Simulation summary

r2SCAN on r2SCAN+rVV10 geometries run on bare TiN(100), O atom (bonded to H and O, and to Ti of the surface) of intact adsorbed H2O2, coverage 0.86 per nm² (remark: at best metastable, as a reacted form is lower) finished: ground-state QTAIM charge of O = -0.72 e, O Bader charge (core-hole state, incl. hole charge) = -0.84 e, increase in the adsorbate's Bader electron population with the core hole (an overestimate of the charge transfer) = 0.94